NiPd2Si3 (Pnma), no spin by DFT-r2SCAN -> cell volume per atom 13.9 Å3/atom
Mg15BePbSi15As24P8 (P1) by r2SCANh -> net magnetization 0.00 μ_B/atom
Y3IrGe2 (Cmcm), element: Ir by DFT-r2SCAN -> surface energy γ of the lowest-energy face in its most stable termination 0.82 J m⁻², work function of the most stable termination of the lowest-energy surface 2.88 eV, proportion of iridium on the lowest-energy crystal face as viewed from above 19 %
La2Te2O7 (Fd-3m) by DFT-HSE06 -> calculated smallest valence-to-conduction band separation at the same k-point 2.80 eV, calculated band gap in the presence of spin-orbit coupling 2.33 eV